Computed values

| Crystal | Case | Functional | Remark | ⁷¹Ga QCC (C_Q) [MHz] | η (EFG) |
|---|---|---|---|---|---|
| low-density a-InGaZnO4 (ρ = 5.53 g/cm³) | Ga atom (bonded to 4 O at 1.81 to 1.88 Å), undefected host, quenched structure no. 6 | r²SCAN | such values missed their lab check; a learned potential made the glass; the sign means little, as η is near 1 | 7.5 | 0.94 |